Simulation summary

We ran transition-state theory on RPBE//r2SCAN+rVV10 on the reaction Ta-O-H* + SiCl4 → Ta-O-SiCl3* + HCl (next cycle's ligand exchange; following O-H* + TaCl5 → O-TaCl4* + HCl and then O-TaCl4* + H2O → O-TaCl3(OH)* + HCl and then O-TaCl3(OH)* + H2O → O-TaCl2(OH)2* + HCl and then O-TaCl2(OH)2* + H2O → O-TaCl(OH)3* + HCl and then O-TaCl(OH)3* + H2O → O-Ta(OH)4* + HCl; the grafted Ta is bonded to one O and one OH of the surface) on α-cristobalite SiO2(101) with 4.9 single silanols per nm² (1.63 nm² cell) (remark: r2SCAN+rVV10 missed its lab check on barriers) and found that its base-10 logarithm of the forward reaction rate (s⁻¹ per vacant site) for the gaseous reactant at 1 Torr and 100 °C is -15.1, its base-10 logarithm of the forward reaction rate (s⁻¹ per vacant site) for the gaseous reactant at 1 Torr and 200 °C is -11.7, its base-10 logarithm of the forward reaction rate (s⁻¹ per vacant site) for the gaseous reactant at 1 Torr and 300 °C is -9.4 and its base-10 logarithm of the forward reaction rate (s⁻¹ per vacant site) for the gaseous reactant at 1 Torr and 400 °C is -7.8.

When the reaction GaCH3(g) + H* → GaH(CH3)* (insertion in a surface bond) at a surface Ge atom on Ge(110)-H surface (1.36 nm² slab cell) is calculated with transition-state theory on rev-vdW-DF2//r2SCAN+rVV10 (remark: not checked against measurements), the log₁₀ of the rate of crossing the barrier from the gas, per free site, in s⁻¹, at p = 1 Torr and T = 300 °C is 1.5, the log₁₀ of the rate of crossing the barrier from the gas, per free site, in s⁻¹, at p = 1 Torr and T = 400 °C is 1.7, the log₁₀ of the rate of crossing the barrier from the gas, per free site, in s⁻¹, at p = 1 Torr and T = 500 °C is 1.8, the base-10 logarithm of the rate constant (s⁻¹) at 300 °C, with the adsorbed state as the initial state is 9.2, the base-10 logarithm of the rate constant (s⁻¹) at 400 °C, with the adsorbed state as the initial state is 9.7 and the base-10 logarithm of the rate constant (s⁻¹) at 500 °C, with the adsorbed state as the initial state is 10.1.